At the HISS level, a P vacancy near the interface of Al2O3 on In-terminated InP(001) (7.9 Å into the InP from interface 2, the lower cation-terminated (001) face of InP against Al2O3, at a site bonded to 4 In) (remark: one site in one model; the same calculation in HSE06 missed its lab check) shows a defect transition level (+3/+1) above E<sub>V</sub> of InP of 0.52 eV and a defect transition level (+1/-1) above E<sub>V</sub> of InP of 1.29 eV.